{"compound": "gas-phase dissociative attachment (e + TaCl4(NC4H8) → NC4H8⁻ + TaCl4)", "system": "ligand: pyrrolidino", "method": "PBE0-D3(BJ)//ωB97X-D3(BJ)", "remark": "not checked against measurements", "thermochemical threshold energy at 0 K [eV]": 2.83}